| Crystal | System | Functional | Remark | Result |
|---|---|---|---|---|
| interface model of orthorhombic Hf0.5Zr0.5O2(100) on a-SiO2 | Zr atom (bonded to 6 O at 1.99 to 2.26 Å; 2.1 Å from the defect's centre; 4.1 Å into the orthorhombic Hf0.5Zr0.5O2 from the interface) at an O vacancy (charge 0; 5.9 Å into the orthorhombic Hf0.5Zr0.5O2 from the interface) in a stack | HSE06 ΔSCF | atoms' shifts narrowly missed their lab check; one small model of the interface; the alloy is an ordered stand-in | Zr 3d BE shift vs. the same atom without the defect -0.99 eV |
| sapphire (alumina) | Zr_Al-La_Al complex, charge +1, atom: Zr with 6 O at 2.01 to 2.09 Å, part of the defect | HSE06 ΔSCF on r²SCAN geometries | such values missed their lab check, which had only other elements | Zr 3d core-level shift with respect to Zr_Al in the +1 charge state -0.32 eV |
| amorphous ZrO2 on amorphous Al2O3 | Zr atom (bonded to 5 O at 2.09 to 2.22 Å and 1 Al at 3.03 Å; 2.0 Å from the defect's centre; 0.9 Å into the amorphous ZrO2 from the interface) at an O vacancy (charge -1; spin moment 1 μB; 0.1 Å into the amorphous Al2O3 from the interface) in a stack | HSE06 ΔSCF | atoms' shifts narrowly missed their lab check; one small model of the interface; the mean of any spin-split line | Zr 3d BE shift vs. the same atom without the defect -1.99 eV |